aqueous species FeF(H2O)5²⁺, oct., spin mult. 6 / B3LYP-D4/C-PCM with no outer waters / bond length from Fe to F 1.821 Å / shortest bond length from Fe to water 2.068 Å / longest bond length from Fe to water 2.094 Å
alpha-quartz silica (No. 154), carbon interstitial defect (C_i), charge -1, spin 1/2, about C1 symmetry, nucleus: O with 1 C at 1.33 Å and 1 Si at 1.84 Å, part of the defect, 1.33 Å from the atom with the most spin / DD-PBE0 on HSE06 geometries / isotropic ¹⁷O hyperfine coupling a -40.9 MHz / axial ¹⁷O hyperfine coupling b (A∥ = a + 2b) -36.4 MHz / net spin on the atom (in its Voronoi cell) 0.196 electrons